According to DFT (PBEsol), Al2SiO5 (Pnnm, #58) (at p = 4 GPa) has a calculated band gap of 5.0 eV. Experiment gives Al2SiO5 (andalusite, Pnnm) at ambient pressure a band gap of 9.2 eV (300 K, normal-incidence specular reflectance).

At the r2SCAN meta-GGA level, Ta4ZrFe5 (P4/mmm, #123) (at p = 6 GPa) shows a lattice constant a of 3.047 Å, a lattice constant c of 15.38 Å, a density of 12.72 g/cm³, a mean distance to the nearest neighbour of 2.623 Å and a mean distance from the Ta site to its 8 nearest neighbours of 2.623 Å.

At the PET-OMat-S (machine-learned potential) level, Ni2CrAl3O8 (R-3m, #166) shows a shear modulus (Hill average) of 68.98 GPa, a Young's modulus (Hill average) of 183.7 GPa, an elastic constant C11 of 290.9 GPa, an elastic constant C12 of 110.7 GPa, an elastic constant C13 of 123.7 GPa and an elastic constant C33 of 341.4 GPa.

At the r2SCAN+rVV10 level, CoC4N2H4Cl2 (Cmmm, #65) shows a largest spin moment on one atom of 0.989 μB.